Crystal	System	Functional	Remark	Equilibrium charge state over the entire bandgap of amorphous InGaZn<sub>4</sub>O<sub>7</sub> [e]
defect complex of an oxygen vacancy and an added fluorine atom near the a-Al<sub>2</sub>O<sub>3</sub>/a-InGaZn<sub>4</sub>O<sub>7</sub> heterointerface	2.2 Å into the amorphous InGaZn4O7 from interface 1	r2SCAN	one site in one model; shallow levels aren't counted	1
interstitial H near the interface of amorphous HfO2 on amorphous InGaZn4O7	0.7 Å into the amorphous HfO2 from interface 2, bonded to 1 O at charge +1, bonded to 1 In + 1 Zn at charge -1	HISS	one site in one model; shallow levels aren't counted	1